Simulation summary

## amorphous WO3 surface bearing 4.1 OH groups per square nanometer, a model of the native oxide on W metal, reaction C5H13O3Si* + H2 → C5H14O3Si + H* at a full inhibitor layer of trimethoxy(propyl)silane (bound by Si(nPr)(OMe)3 + H* → SiC5H13O2* + CH4O; 2.0 per nm²), 1.46 nm² slab cell, gas phase at 10 Pa
transition-state theory on HSE06-D3(BJ)//r²SCAN+rVV10 results
remark: r2SCAN+rVV10 missed its lab check on layers' densities and losses; one patch of a glass that a learned potential made; the adsorbed and transition states count from slightly different forms of the surface; the reference surface relaxed to a lower form
E_a(from adsorbed state, 250 °C) in the Arrhenius rate law: 2.05 eV
base-10 logarithm of the unimolecular rate constant from the adsorbed state in s⁻¹ at 250 °C: -9.7

## bare W(110) slab, reaction Al(iBu)3 → C12H26Al* + H* (by C-H scission; Al(iBu)3 = triisobutylaluminium) at a full inhibitor layer of (dimethylamino)trimethylsilane (bound by SiMe3(NMe2) → SiC5H14N* + ½ H2; 2.0 per nm²), 1.48 nm² slab cell, gas phase at 10 Pa
transition-state theory on r²SCAN+rVV10 results
remark: not checked against measurements; the inhibitors move aside, over an unknown barrier; with estimated vibrations
E_a(from adsorbed state, 250 °C) in the Arrhenius rate law: 1.38 eV
log10 of the forward prefactor in s⁻¹ at 250 °C, with the adsorbed state as the initial state: 11.8
base-10 logarithm of the unimolecular rate constant from the adsorbed state in s⁻¹ at 250 °C: -1.6
log10 of the back-reaction rate constant in s⁻¹ at 250 °C: 2.2
log10 of the reactive sticking probability at 250 °C: -14.0

## amorphous Al2O3 surface with 7.2 F atoms per nm², reaction F* + MoCl5 → Cl* + MoFCl4 at a full inhibitor layer of aniline (bound by aniline → aniline*; 0.9 per nm²), 1.11 nm² slab cell, gas phase at 10 Pa
transition-state theory on rev-vdW-DF2//r²SCAN+rVV10 results
remark: not checked against measurements; from a constrained structure, not a true saddle; one patch of a glass that a learned potential made; the products lie above the transition state; the slab has a lower form; with estimated vibrations
E_a(from adsorbed state, 400 °C) in the Arrhenius rate law: 0.67 eV
base-10 logarithm of the unimolecular rate constant from the adsorbed state in s⁻¹ at 400 °C: 8.2
log10 of the reactive sticking probability at 400 °C: -5.1

## pristine TiN(100), reaction [CH3O3S]* + Ru(tmm)(CO)3 → [CH3O3S]Ru(tmm)(CO)2* + CO (Ru(tmm)(CO)3 = tricarbonyl(trimethylenemethane)ruthenium) at a full inhibitor layer of methanesulfonic acid (bound by MeSO3H → CH3SO3* + ½ H2; 5.6 per nm²), 1.78 nm² slab cell, gas phase at 10 Pa
transition-state theory on optB88-vdW//r²SCAN+rVV10 results
remark: not checked against measurements; its electronic state is in doubt; with estimated vibrations
E_a(from adsorbed state, 250 °C) in the Arrhenius rate law: 1.68 eV
base-10 logarithm of the unimolecular rate constant from the adsorbed state in s⁻¹ at 250 °C: -4.9

## OH/H-terminated Si(100)-(2×1) (one of each per dimer, all OH on the same side of the dimer row), reaction Ru(tmm)(CO)3 → Ru(tmm)(CO)2* + CO (Ru(tmm)(CO)3 = tricarbonyl(trimethylenemethane)ruthenium) at a full inhibitor layer of (dimethylamino)trimethylsilane (bound by SiMe3(NMe2) + H* → SiC3H9* + C2H7N; 3.4 per nm²), less one molecule per cell,, 1.18 nm² slab cell, gas phase at 10 Pa
transition-state theory on r²SCAN+rVV10 results
remark: not checked against measurements; from a constrained structure, not a true saddle; with estimated vibrations
E_a(from adsorbed state, 250 °C) in the Arrhenius rate law: 1.99 eV
log10 of the forward prefactor in s⁻¹ at 250 °C, with the adsorbed state as the initial state: 13.3
base-10 logarithm of the unimolecular rate constant from the adsorbed state in s⁻¹ at 250 °C: -5.9
log10 of the back-reaction rate constant in s⁻¹ at 250 °C: 11.7
log10 of the reactive sticking probability at 250 °C: -17.3

## β-Si3N4(0001) terminated with 6.0 Cl/nm² and 6.0 NH/nm², reaction MoF6 → MoF5(Cl)* + F* (in which the surface's Si-Cl bond parts, with what it took from the surface in brackets), 1.50 nm² slab cell, gas phase at 10 Pa
transition-state theory on HSE06-D3(BJ)//r²SCAN+rVV10 results
remark: r2SCAN+rVV10 missed its lab check on sticking probabilities
E_a(from adsorbed state, 250 °C) in the Arrhenius rate law: 1.87 eV
base-10 logarithm of the unimolecular rate constant from the adsorbed state in s⁻¹ at 250 °C: -7.1
log10 of the reactive sticking probability at 250 °C: -20.7

## bare Ru(0001), reaction [C8H17O3P]H* + Hf(NMe2)4 → [C8H17O3P]Hf(NMe2)3* + HNMe2 (Hf(NMe2)4 = tetrakis(dimethylamido)hafnium) at a full inhibitor layer of octylphosphonic acid (bound by OctPO3H2 → PC8H18O3* + ½ H2; 5.7 per nm²), less one molecule per cell,, 1.57 nm² cell, gas at 10 Pa
transition-state theory on rev-vdW-DF2//r²SCAN+rVV10 results
remark: not checked against measurements; a lower path may exist; from a constrained structure, not a true saddle; the reference layer relaxed to a lower form; with estimated vibrations
E_a(from adsorbed state, 250 °C) in the Arrhenius rate law: 5.93 eV
base-10 logarithm of the unimolecular rate constant from the adsorbed state in s⁻¹ at 250 °C: -48.5
log10 of the reactive sticking probability at 250 °C: -62.6

## bare Cu(111) slab, reaction Ru(PhEt)(Et-chd) → Ru(Et-chd)* + PhEt* (Ru(PhEt)(Et-chd) = (1-ethyl-1,4-cyclohexadiene)(ethylbenzene)ruthenium) at a full inhibitor layer of 3-hexyne (bound by hexyne → C6H9* + ½ H2; 2.7 per nm²), less one molecule per cell,, 1.48 nm² slab cell, gas phase at 10 Pa
transition-state theory on r²SCAN+rVV10 results
remark: not checked against measurements; from a constrained structure, not a true saddle; the inhibitors move aside, over an unknown barrier; with estimated vibrations
E_a(from adsorbed state, 250 °C) in the Arrhenius rate law: 0.90 eV
log10 of the forward prefactor in s⁻¹ at 250 °C, with the adsorbed state as the initial state: 14.0
base-10 logarithm of the unimolecular rate constant from the adsorbed state in s⁻¹ at 250 °C: 5.4
log10 of the back-reaction rate constant in s⁻¹ at 250 °C: 9.1
log10 of the gross forward rate per site in s⁻¹ at 250 °C, not corrected for the reverse reaction: -0.1